DFT results

Rh-doped Pt(111) (one substitutional dopant, site 4.6 Å below the surface) | rev-vdW-DF2 | height of Rh above the clean surface's top atoms: -4.58 Å | displacement of Rh from the lattice site: 0.01 Å | distance from Rh to the nearest Pt: 2.77 Å | Bader charge of Rh: 0.25 e | largest displacement of a host atom: 0.03 Å
Rh in place of one Ru atom 2.3 Å below the Ru(10-11) surface | rev-vdW-DF2 | height of Rh above the clean surface's top atoms: -2.29 Å | displacement of Rh from the lattice site: 0.02 Å | distance from Rh to the nearest Ru: 2.56 Å | Bader charge of Rh: -0.15 e | largest displacement of a host atom: 0.02 Å